{"compound": "Zr2GaSb3", "space_group": "P-4m2, tetragonal", "method": "DFT (PBEsol)", "elastic constant C33 [GPa]": 197.9, "elastic constant C44 [GPa]": 66.39, "Drude plasma energy (mean over directions) [eV]": 3.812, "Drude plasma energy (in the basal plane) [eV]": 4.495, "Drude plasma energy (along c) [eV]": 1.783, "resistivity times mean free path, ρλ (mean over directions) [10⁻¹⁶ Ω m²]": 21.82}
{"compound": "KHI2", "space_group": "R-3m, rhombohedral", "method": "HSE06 hybrid DFT", "elastic constant C33 [GPa]": 17.63, "elastic constant C44 [GPa]": 1.07, "Poisson's ratio (Hill average)": 0.411, "longitudinal speed of sound in a polycrystal [km/s]": 1.889, "transverse speed of sound in a polycrystal [km/s]": 0.735, "elastic Debye temperature [K]": 68.63}
{"compound": "CaNiBN", "space_group": "P4/nmm, tetragonal", "method": "r2SCAN meta-GGA", "elastic constant C33 [GPa]": 233.9, "elastic constant C44 [GPa]": 76.84, "Poisson's ratio (Hill average)": 0.259, "longitudinal speed of sound in a polycrystal [km/s]": 7.445, "transverse speed of sound in a polycrystal [km/s]": 4.244, "elastic Debye temperature [K]": 618.3}
{"compound": "W2NiAl3", "space_group": "R-3m, rhombohedral", "method": "HSE06 hybrid DFT", "elastic constant C33 [GPa]": 497.3, "elastic constant C44 [GPa]": 139.6, "Poisson's ratio (Hill average)": 0.221, "longitudinal speed of sound in a polycrystal [km/s]": 6.252, "transverse speed of sound in a polycrystal [km/s]": 3.740, "elastic Debye temperature [K]": 516.8}
{"compound": "TiSnTe4", "space_group": "P3m1, trigonal", "method": "rVV10", "elastic constant C33 [GPa]": 33.37, "elastic constant C44 [GPa]": 3.11, "Poisson's ratio (Hill average)": 0.386}
{"compound": "Nb3Rh2Pt", "space_group": "P4/mmm, tetragonal", "method": "DFT (PBEsol)", "elastic constant C33 [GPa]": 417.5, "elastic constant C44 [GPa]": 127.1, "Drude plasma energy (mean over directions) [eV]": 6.696, "Drude plasma energy (in the basal plane) [eV]": 6.977, "resistivity times mean free path, ρλ (mean over directions) [10⁻¹⁶ Ω m²]": 6.546, "resistivity times mean free path, ρλ (in the basal plane) [10⁻¹⁶ Ω m²]": 6.112}
{"compound": "Ni2Al2Ge", "space_group": "P-3m1, trigonal", "method": "HSE06 hybrid DFT", "elastic constant C33 [GPa]": 285.8, "elastic constant C44 [GPa]": 100.5, "Poisson's ratio (Hill average)": 0.254, "longitudinal speed of sound in a polycrystal [km/s]": 6.671, "transverse speed of sound in a polycrystal [km/s]": 3.834, "elastic Debye temperature [K]": 532.5}
{"compound": "BaPbCl4", "space_group": "P4/mmm, tetragonal", "method": "DFT-LDA", "elastic constant C33 [GPa]": 73.64, "elastic constant C44 [GPa]": 9.37, "Poisson's ratio (Hill average)": 0.360, "longitudinal speed of sound in a polycrystal [km/s]": 3.625, "transverse speed of sound in a polycrystal [km/s]": 1.694, "elastic Debye temperature [K]": 186.5}